DFT results

## Ti2InN MAX phase
r²SCAN results
logarithmic mean energy of the phonons that couple in r2SCAN: 27.7 meV
London penetration depth without defects in r2SCAN: 70 nm
coherence length without defects in r2SCAN: 327 nm
spread of the superconducting gap over the Fermi surface in r2SCAN: 119 %
product of λ and the phonons' mean square energy in r2SCAN: 537 meV²

## Pt2PdSi (space group #63)
r²SCAN results
logarithmic mean energy of the phonons that couple in r2SCAN: 11.8 meV
London penetration depth without defects in r2SCAN: 44 nm
coherence length without defects in r2SCAN: 3657 nm
product of λ and the phonons' mean square energy in r2SCAN: 114 meV²

## Zr3Rh3Al (space group #63)
r²SCAN results
logarithmic mean energy of the phonons that couple in r2SCAN: 13.0 meV
London penetration depth without defects: 73 nm
coherence length without defects in r2SCAN: 123 nm
spread of the superconducting gap over the Fermi surface in r2SCAN: 35 %
product of λ and the phonons' mean square energy in r2SCAN: 153 meV²

## V2AlC MAX phase (space group #194)
r²SCAN results
logarithmic mean energy of the phonons that couple in r2SCAN: 33.2 meV
London penetration depth without defects in r2SCAN: 56 nm
coherence length without defects in r2SCAN: 1411 nm
product of λ and the phonons' mean square energy in r2SCAN: 654 meV²

## L21 YPd2In
r²SCAN results
logarithmic mean energy of the phonons that couple in r2SCAN: 7.1 meV
London penetration depth without defects in r2SCAN: 43 nm
coherence length without defects in r2SCAN: 454 nm
spread of the superconducting gap over the Fermi surface in r2SCAN: 49 %
product of λ and the phonons' mean square energy in r2SCAN: 55 meV²

## InSnTe2 (space group #166)
r²SCAN results
logarithmic mean energy of the phonons that couple in r2SCAN: 7.5 meV
London penetration depth without defects in r2SCAN: 60 nm
coherence length without defects in r2SCAN: 100 nm
spread of the superconducting gap over the Fermi surface in r2SCAN: 15 %
product of λ and the phonons' mean square energy in r2SCAN: 71 meV²

## HfZrN2 (space group #166)
r²SCAN results
logarithmic mean energy of the phonons that couple in r2SCAN: 25.9 meV
London penetration depth without defects in r2SCAN: 34 nm
coherence length without defects in r2SCAN: 53 nm
spread of the superconducting gap over the Fermi surface in r2SCAN: 48 %
product of λ and the phonons' mean square energy in r2SCAN: 1165 meV²

## YRe2SiC (space group #62)
r²SCAN results
logarithmic mean energy of the phonons that couple in r2SCAN: 20.6 meV
product of λ and the phonons' mean square energy in r2SCAN: 304 meV²

## ZrNbRh6 (space group #225)
r²SCAN results
logarithmic mean energy of the phonons that couple in r2SCAN: 19.9 meV
product of λ and the phonons' mean square energy in r2SCAN: 133 meV²

## PdSbTe (space group P213)
r²SCAN results
logarithmic mean energy of the phonons that couple in r2SCAN: 11.6 meV
product of λ and the phonons' mean square energy in r2SCAN: 63 meV²

## Ba3O2Cl (space group #164)
r²SCAN results
logarithmic mean energy of the phonons that couple in r2SCAN: 14.7 meV
London penetration depth without defects in r2SCAN: 78 nm
coherence length without defects in r2SCAN: 535 nm
spread of the superconducting gap over the Fermi surface in r2SCAN: 54 %
product of λ and the phonons' mean square energy in r2SCAN: 170 meV²

## B2 CaPd
r²SCAN results
logarithmic mean energy of the phonons that couple in r2SCAN: 9.3 meV
product of λ and the phonons' mean square energy: 28.1 meV²

## InTe (space group Fm-3m)
r²SCAN results
logarithmic mean energy of the phonons that couple in r2SCAN: 8.2 meV
London penetration depth without defects in r2SCAN: 40 nm
coherence length without defects in r2SCAN: 240 nm
spread of the superconducting gap over the Fermi surface in r2SCAN: 28 %
product of λ and the phonons' mean square energy in r2SCAN: 70 meV²

## YPdZn (space group P-62m)
r²SCAN results
logarithmic mean energy of the phonons that couple in r2SCAN: 10.5 meV
London penetration depth without defects in r2SCAN: 67 nm
coherence length without defects in r2SCAN: 117 nm
spread of the superconducting gap over the Fermi surface in r2SCAN: 28 %
product of λ and the phonons' mean square energy in r2SCAN: 112 meV²

## La2Y2Rh3 (space group #199)
r²SCAN results
logarithmic mean energy of the phonons that couple in r2SCAN: 6.6 meV
London penetration depth without defects in r2SCAN: 104 nm
coherence length without defects in r2SCAN: 206 nm
spread of the superconducting gap over the Fermi surface in r2SCAN: 20 %
product of λ and the phonons' mean square energy in r2SCAN: 52 meV²

## BiSc3Te2 (space group #71)
r²SCAN results
logarithmic mean energy of the phonons that couple in r2SCAN: 13.2 meV
London penetration depth without defects in r2SCAN: 57 nm
coherence length without defects in r2SCAN: 834 nm
product of λ and the phonons' mean square energy in r2SCAN: 111 meV²

## NdAuGa3 (space group #107)
r²SCAN results
logarithmic mean energy of the phonons that couple in r2SCAN: 9.9 meV
London penetration depth without defects in r2SCAN: 52 nm
coherence length without defects in r2SCAN: 7331 nm
product of λ and the phonons' mean square energy in r2SCAN: 65 meV²

## Ni6SiAs (space group #63)
r²SCAN results
logarithmic mean energy of the phonons that couple in r2SCAN: 13.4 meV
product of λ and the phonons' mean square energy in r2SCAN: 96 meV²